We ran DFT (PBEsol) on the (100) surface of Cu3Al in Pmmn (6.3 Å film) and found that its E_surf is 1.55 J/m2.

When TaNb2C3(001) surface in Immm, #71 (t_film = 19.0 Å) is calculated with DFT (PBEsol) (remark: doubtful: it includes the strain energy of another functional's geometry), the E_surf is 3.39 J/m2.